Simulation summary

GGA-PBEsol predicts that Al_Mn in MnCrF₅ in C2/c, #15 (sublattice concentration 1/4) has a substitution energy of -2.72 eV. DFT-LDA predicts that Ta substituting for Sn in CoSn2 in I4/mcm (1 in 16) (remark: doubtful: it includes the strain energy of another functional's geometry) has a substitution energy of 0.51 eV. GGA-PBEsol gives Ca substituting for Y in Y3Ge5 in P-62c (1 in 12) (remark: doubtful) a substitution energy of 0.86 eV. r²SCAN predicts that Ge_Al in MoAl in Fd-3m, #227 (sublattice concentration 1/16) has a substitution energy of 1.23 eV. r²SCAN gives Mo_Bi in BaBi₂O₆ in Fddd, #70 (sublattice concentration 1/8) a substitution energy of -4.52 eV. GGA-PBEsol gives Li_Mg in MgTaRuIr in F-43m, #216 (sublattice concentration 1/8) (remark: doubtful) a substitution energy of 0.35 eV. GGA-PBEsol gives Rh substituting for Os (site 2 of 2) in OsSi2 in Cmce (1 in 8) a substitution energy of 0.42 eV. PET-OMAD-S (machine-learned potential) predicts that Sc substituting for Y in YCuSi in P63/mmc (1 in 8) has a substitution energy of 0.31 eV. BEEF-vdW predicts that Cu substituting for Be in Be2Zn2STe3 in P-4m2 (1 in 8) has a substitution energy of 0.77 eV. PET-OMat-S (machine-learned potential) gives Cd substituting for Rh in WRh3 in P63/mmc (1 in 18) a substitution energy of 1.82 eV. optB88-vdW gives Mg_Al in CsCl-type IrAl (sublattice concentration 1/16) (remark: doubtful: it includes the strain energy of another functional's geometry) a substitution energy of 0.31 eV. PET-OMat-S (machine-learned potential) predicts that Sb_Se (site 4 of 7) in Pb₆Sn₂Se₇Te in Pm, #6 (sublattice concentration 1/14) has a substitution energy of 1.47 eV. r2SCAN+SOC predicts that Ga_Sn (7-fold site) in Co₃Sn₇ in Im-3m, #229 (sublattice concentration 1/28) (remark: doubtful: it includes the strain energy of another functional's geometry) has a substitution energy of -0.50 eV. PET-OMat-S (machine-learned potential) gives Te_P in pyrite platinum diphosphide (sublattice concentration 1/32) a substitution energy of 1.56 eV. r²SCAN gives Co_Ni (site 2 of 3) in Ba₆Ni₅O₁₅ in R32, #155 (sublattice concentration 1/5) a substitution energy of -0.45 eV. HSE predicts that Zr substituting for V in V2CS in P63/mmc (1 in 16) has a substitution energy of -0.61 eV.